DFT results

| Compound | System | Method | Remark | Removal energy at the easiest site found, with any ligands taken from the surface [eV] |
|---|---|---|---|---|
| tetragonal SrTiO₃(001) in a reconstructed, hydroxylated SrO-terminated form with OH shared between two Sr and lattice OH, after Br substitution of 5.0 OH nm⁻² | removal of one surface atom as SrBr2(g), 1.21 nm² supercell | rev-vdW-DF2//r2SCAN+rVV10 | not checked against measurements; a rebuilt layer, which a real surface needn't reach; an upper bound | 3.59 |
| F/H-terminated GaN(10-10) (F on every top Ga, H on every top N) with 4.1 HF nm⁻² adsorbed | removal of one surface atom as NH3(g), 0.99 nm² supercell | RPBE//r2SCAN+rVV10 | not checked against measurements; a rebuilt layer, which a real surface needn't reach; an upper bound | 2.41 |
| initially bare amorphous InGaZnO4, after replacing 6.0 O per nm² by 2 Cl each | removal of one surface atom as GaCl3(g), 1.16 nm² cell | rev-vdW-DF2//r2SCAN+rVV10 | not checked against measurements; a rebuilt layer, which a real surface needn't reach; an upper bound; one patch of a glass that a learned potential made | 0.68 |
| initially bare Si(111)-(2×2) adatom–rest-atom surface after adsorption of 3.9 HCl per nm² | removal of one surface atom as SiCl(g), 1.53 nm² supercell | r2SCAN+rVV10 | not checked against measurements; a rebuilt layer, which a real surface needn't reach; an upper bound | 6.37 |